DFT results

Calculations on trigonal ZrLi2N2 (P-3m1) (-0.8% (0001) biaxial strain) with PBEsol on HSE06 bands+SOC (remark: doubtful) yield an electron mobility perpendicular to the strained plane at 300 K of 16.20 cm²/(V s).
With PBEsol on HSE06 bands+SOC, we obtain for GaAlP2 (P-4m2) (+2.4% biaxial strain in the (110) plane) (remark: doubtful) an electron mobility perpendicular to the strained plane at 300 K of 132.6 cm²/(V s).